Within DFT (LDA), the (110) surface plane of InSnBi intermetallic in F-43m (12.9 Å thin film) is found to have a work function Φ of 4.3 eV.
The (11-20) surface plane of CoPt2Ni4 intermetallic in R3m (6.5 Å thin film) was studied in DFT-PBEsol, where its work function Φ equals 4.9 eV.
The (001) surface plane of WPt8 intermetallic in I4/mmm (5.8 Å thin film) was studied in DFT-PBEsol, where its work function Φ equals 5.5 eV.
Within DFT (r2SCAN), the (10-10) surface of NbCr2 in P63/mmc (4.2 Å film) is found to have a work function Φ of 4.2 eV.
Within HSE12s+SOC, a (10-10) film of Y3PtIn3Sn2 intermetallic (approximately 13 Å thick, indexed in the ordered unit cell, with Ge on the outermost Sn sites) is found to have a work function Φ of 3.4 eV.
Within HSEsol+SOC, LaIrSbO(100) surface in P4/nmm (6.3 Å thin film) is found to have a work function Φ of 3.6 eV.
The (110) surface plane of V5CoPt4 intermetallic in P4/mmm (3.8 Å thin film) was studied in r2SCAN+rVV10, where its work function Φ equals 4.7 eV.
Within vdW-DF-cx, the (010) surface of La2PdCu in Amm2 (3.9 Å film) is found to have a work function Φ of 1.7 eV.